DFT results

| compound | system | functional | remark | thermodynamic charge transition level ε(+1/0) referenced to the GaAs valence band maximum [eV] |
|---|---|---|---|---|
| Ga dangling bond (backed by two As and one O) with Si in place of the Ga near the interface of Al2O3 on Ga-terminated GaAs(001) | 0.7 Å from interface 1 into the GaAs, whose upper (001) face is cation-terminated and abuts Al2O3 | HSE | one site in one model; this method missed its lab check | 0.54 |